Computed values

Calculations on the (010) surface of CuMoO4-III [P-1] (14.5 Å film) with HSE06 (remark: not the ground state) yield an average nearest-neighbor distance of 1.814 Å, a film thickness (nucleus to nucleus) of 14.09 Å and a separation of the closest pair of atoms of 1.707 Å.

Calculations on the (100) facet of orthorhombic GaS [Pnnm] (t_film = 10.4 Å) with r2SCAN yield an average nearest-neighbor distance of 2.342 Å, a film thickness (nucleus to nucleus) of 8.047 Å and a separation of the closest pair of atoms of 2.313 Å.

With PBEsol, we obtain for a (100) thin film of SrCu2As2 (film thickness ~11 Å, plane indexed on the ordered lattice, Ni replacing the outermost Cu atoms) an average nearest-neighbor distance of 2.540 Å, a geometric thickness (center to center of the outermost atoms) of 8.892 Å and a substituent–host nearest-neighbor distance in the film of 2.295 Å.

With r2SCAN, we obtain for the (11-20) facet of hexagonal Hf2CSb [P6_3/mmc] (t_film = 8.4 Å) an average nearest-neighbor distance of 2.381 Å, a film thickness (nucleus to nucleus) of 7.583 Å and a separation of the closest pair of atoms of 2.165 Å.

With r2SCAN, we obtain for the (100) facet of tetragonal BaIrGe [P4/nmm] (t_film = 10.5 Å) an average nearest-neighbor distance of 2.674 Å, a film thickness (nucleus to nucleus) of 9.730 Å and a separation of the closest pair of atoms of 2.415 Å.

With PBEsol, we obtain for a (001) thin film of Ti2MoGe2Si4 (film thickness ~13 Å, plane indexed on the ordered lattice, Pt replacing the outermost Si atoms) an average nearest-neighbor distance of 2.563 Å, a geometric thickness (center to center of the outermost atoms) of 11.14 Å and a substituent–host nearest-neighbor distance in the film of 2.587 Å.

With r2SCAN, we obtain for the (100) facet of tetragonal Au4In [I4/m] (t_film = 6.6 Å) an average nearest-neighbor distance of 2.775 Å, a film thickness (nucleus to nucleus) of 5.164 Å and a separation of the closest pair of atoms of 2.746 Å.

With r2SCAN, we obtain for the (100) facet of tetragonal PdZrAs2 [P4/nmm] (t_film = 7.7 Å) an average nearest-neighbor distance of 2.585 Å, a film thickness (nucleus to nucleus) of 6.203 Å and a separation of the closest pair of atoms of 2.432 Å.